{"compound": "Ti2NiZn5", "space_group": "I4/mmm", "method": "DFT (PBEsol)", "DOS within ~0.2 eV of EF [states/eV per atom]": 0.671, "polycrystalline shear modulus in the Voigt-Reuss-Hill approximation [GPa]": 50.99, "Young's modulus (Voigt–Reuss–Hill average) [GPa]": 134.9, "stiffness matrix element C11 [GPa]": 177.0, "stiffness matrix element C12 [GPa]": 87.89, "stiffness matrix element C13 [GPa]": 113.0}
{"compound": "CoFe2", "space_group": "No. 164", "system": "(11-20) surface plane, 7.9 Å slab", "method": "r2SCAN+rVV10", "total magnetic moment per atom [Bohr magnetons per atom]": 2.48}